alpha-LiIO$_{3}$
functional: r2SCAN+rVV10
density: 4.67 g/cm³
energy above competing phases: -62 meV/atom
cohesive energy: 3.38 eV/atom
expt.: density 4.502 g/cm³ (305 K)